Simulation summary

Crystal; Symmetry; Method; Result; lab value
Sc2IrGe2; No. 12; r2SCAN; "Sc 3d contribution to N(E_F) in states per eV per Sc atom 0.56; Ir 5d contribution to N(E_F) in states per eV per Ir atom 0.33; Ge 4s contribution to N(E_F) in states per eV per Ge atom 0.012; Ge 4p contribution to N(E_F) in states per eV per Ge atom 0.20"; -
SrAgP3O9; No. 2; r2SCAN; "stiffness coefficient c11 158 GPa; stiffness coefficient c12 38.9 GPa; stiffness coefficient c13 42.2 GPa; stiffness coefficient c22 95.4 GPa; stiffness coefficient c23 37.9 GPa; stiffness coefficient c33 76.1 GPa"; -
Nb6MnRu; I4/mmm; r2SCAN; magnetic moment 0.00 μB per atom; -
HfGa2Al6; No. 12; r2SCAN; "interband part of Im ε(ω) at a photon energy of 3 eV 22; interband part of Im ε(ω) at a photon energy of 5 eV 4.7"; -
Co2(PO4)Cl; C2/c; r2SCAN+U; "mean net atomic charge of Co from Bader analysis 1.42 e; mean net atomic charge of P from Bader analysis 3.88 e; mean net atomic charge of O from Bader analysis -1.51 e; mean net atomic charge of Cl from Bader analysis -0.66 e"; -
AgTe2; No. 205; r2SCAN+rVV10; "Bader volume averaged over Ag sites 19.9 Å3; Bader volume averaged over Te sites 32.2 Å3"; -
V2ReSi; No. 40; r2SCAN; "interband part of Im ε(ω) at a photon energy of 3 eV 26; interband part of Im ε(ω) at a photon energy of 5 eV 10"; -
Ba3PbV4O14; No. 2; r2SCAN; "per-atom electron population of the occupied Ba(5p) states 5.9; mean energy of the filled barium 5p states measured from the valence band edge -10.04 eV; per-atom electron population of the occupied Pb(6s) states 1.9; mean energy of the filled lead 6s states measured from the valence band edge -4.94 eV; per-atom electron population of the occupied Pb(6p) states 0.8; mean energy of the filled lead 6p states measured from the valence band edge -2.94 eV"; -
AgAl5Se8; No. 5; r2SCAN; "pressure derivative of the band gap 47.5 meV/GPa; calculated dE_g/d ln V -1.96 eV; calculated dE_g^dir/d ln V -1.96 eV; hydrostatic bulk modulus 41.4 GPa"; -
V2Fe2Au; P4/mbm; r2SCAN; "ρλ product along the least favorable axis 21.8 ×10⁻¹⁶ Ω m²; charge-current spin polarization P_j -25 %"; -
RuBiAs; No. 14; r2SCAN; compression modulus 111 GPa; -
MgTi2FeIr2Ga2; No. 115; r2SCAN; largest spin magnetic moment in an atom-centered sphere 2.53 μ_B; -
ScZnIn2; Cmcm; r2SCAN; "position of the reflectivity dip 420 nm; reflectivity at the bottom of the spectral dip 53 %"; -
La3CuAg; No. 63; r2SCAN; "per-atom electron population of the occupied Ag(4d) states 9.7; normalized first moment of the occupied Ag 4d projected density of states about E_F -5.23 eV"; -
Mn5P; Cmmm; r2SCAN; "μ_0M_s 0.37 T; Fermi-level spin polarization 18 %"; -
CaCl2; No. 136; r2SCAN+rVV10 shifted to the HSE06 gap; "refractive index extrapolated to infinite wavelength 1.65; high-frequency relative permittivity 2.71; refractive index at 589 nm 1.67; static electronic birefringence 0.024; Δn at 589 nm 0.025; Abbe coefficient 49"; CaCl2 (Pnnm): refractive index = 1.52 (at 589 nm, 298 K)